DFT results

| Formula | Theory | Remark | Activation barrier from the adsorbed reactant [eV] |
|---|---|---|---|
| the reaction Ru(OH)* → RuO* + H* on Ru(10-15) | r2SCAN+rVV10//rev-vdW-DF2 | the same calculation in rev-vdW-DF2 missed its lab check | 1.16 |
| the reaction SiCl3* → SiCl2* + Cl* on Mo(321) | RPBE//rev-vdW-DF2 | a reactant or product has no intact minimum; further bonds break past the saddle | 0.07 |